Calculated properties

1. K2NiF4-type Ca2SiO4, +2% biaxial strain in the (100) plane, other dimensions held: BEEF-vdW energy relative to the unstrained structure 8.431 meV atom⁻¹, average in-plane stress (tensile positive) 6.208 GPa
2. wurtzite ZnO, +1.6% biaxial strain in the (10-10) plane, other dimensions held: r2SCAN meta-GGA energy relative to the unstrained structure 5.988 meV atom⁻¹, average in-plane stress (tensile positive) 4.833 GPa